Calculated properties

We ran r2SCAN+U on SrCaCu(PO4)2 in P-1 and found that its largest atomic moment is 0.70 μB, its magnetisation is 0.00 T and its lead of parallel spins over the best other order is -1 meV per magnetic atom.
When Nd2Co3Al9 in Cmcm is calculated with DFT-r2SCAN (remark: 4f moments left out), the net magnetic moment is 0.0 μB per atom.
We ran DFT-HSE06 on LiCaSb in Pnma and found that its lattice thermal conductivity in its best direction at 300 K by the Boltzmann equation in HSE06 is 4.24 W/(m K).
When Zn2AlO2N in Cmc21 is calculated with r2SCAN+rVV10, the net magnetic moment is 0.0 μB per atom.
When SrZn2O3 in Cmc2_1 is calculated with r2SCAN0, the volume is 14 Å³ per atom.
We ran phonons at Γ and the response to a field (r2SCAN+rVV10) on ZnAlSbTe in R3m (temperature: 600, carriers: electrons, doping: 19) and found that its static permittivity, as AMSET was given it is 11.1 and its polar phonon's effective energy is 29 meV.
We ran DFT-r2SCAN on Sc6Fe2In in Immm and found that its ratio of the second-greatest to the greatest of the three principal plasma energies is 0.89, its share of sunlight that a flat surface absorbs is 45 %, its transmittance of daylight through a film 10 nm thick is 26.2 %, its plasmonic quality −ε1/ε2 at 555 nm is 0.08, its reflectance at 555 nm is 52 % and its contrast of the reflectance between polarisations at 555 nm is 5 points.
When Sn(SeO4)2 in C2/c is calculated with r2SCAN+rVV10, the lattice thermal conductivity along a at 300 K by the Boltzmann equation in r2SCAN is 2.24 W/(m K), the lattice thermal conductivity along b at 300 K by the Boltzmann equation in r2SCAN is 1.21 W/(m K), the lattice thermal conductivity along c at 300 K by the Boltzmann equation in r2SCAN is 3.58 W/(m K), the free path beyond which half of the heat is carried at 300 K by the Boltzmann equation in r2SCAN is 18.5 nm, the mean lattice thermal conductivity with one isotope of each element at 300 K by the Boltzmann equation in r2SCAN is 1.91 W/(m K) and the share of the heat-carrying phonons' scattering that is by four-phonon collisions at 300 K by the Boltzmann equation in r2SCAN is 17.5 %.
When Cu4Au3Al in P4/mmm is calculated with DFT-r2SCAN, the formation energy is -0.1 eV per atom.
When InSn2Br5 in I4/mcm is calculated with DFT-r2SCAN, the electronic permittivity by r2SCAN is 6.01.
We ran DFT-r2SCAN on Hf3CuSi3(001) in C2/m and found that its surface energy is 1.9 J/m².
We ran G0W0@r2SCAN on Ag2BeGeS4 in I-4 and found that its calculated excess of the least direct gap over the band gap by G0W0, before the exciton is 0.00 eV.
When HfGe in Pnma is calculated with DFT-r2SCAN, the volume is 18 Å³ per atom.
When Ca4RuN4 in P-1 is calculated with DFT-r2SCAN, the formation energy is -0.8 eV per atom.
When Ca3Ga2Sn2 in Immm is calculated with DFT-r2SCAN, the formation energy is -0.7 eV per atom.
When Sr2Au3Bi in Pmmn is calculated with DFT-r2SCAN, the density is 9.78 g/cm³, the energy above competing phases is 43 meV/atom, the cohesive energy is 3.47 eV/atom and the states at Fermi level is 0.30 per eV per atom.